DFT results

Crystal	Space group	Case	Method	Result
orthorhombic InGaAsSb (100)	Pmm2, #25	film thickness 10.9 Å	HSEsol	calculated band gap 1.02 eV
HfNCl	-	Nb replacing Hf (Nb_Hf) in a sheet, substitution level 1/8	HSE06 hybrid DFT	calculated widest gap near the Fermi level 2.721 eV; calculated gap between filled and empty levels 0.000 eV